Simulation summary

Calculations on Ca5LaMg6 (No. 71) with r2SCAN meta-GGA yield a bulk modulus of 28 GPa.
Calculations on BaTaF7 (No. 205) with r2SCAN meta-GGA yield a bulk modulus of 52 GPa.
With r2SCAN meta-GGA, we obtain for CaY5Al3 (No. 193) a bulk modulus of 53 GPa.
With r2SCAN meta-GGA, we obtain for Ta4Ru5Zn (No. 123) a bulk modulus of 245 GPa.
With r2SCAN meta-GGA, we obtain for Ca4MgB3N6 (Im-3m) a bulk modulus of 98 GPa.
With r²SCAN+rVV10, we obtain for V4SiTe4 (No. 55) a bulk modulus of 27 GPa.
With r2SCAN meta-GGA, we obtain for MnNiP2 (No. 26) a bulk modulus of 92 GPa.
With r2SCAN meta-GGA, we obtain for CaGe (Cmcm) a bulk modulus of 52 GPa.
With r²SCAN+rVV10, we obtain for C8H16Ba2O14 (P-1) a bulk modulus of 34 GPa.
With r2SCAN meta-GGA, we obtain for RhIrZn6 (No. 25) a bulk modulus of 150 GPa.
Calculations on BaHf2O5 (C2/m) with r2SCAN meta-GGA yield a bulk modulus of 131 GPa.
With r²SCAN+rVV10, we obtain for Ta2Se9 (No. 2) a bulk modulus of 22 GPa.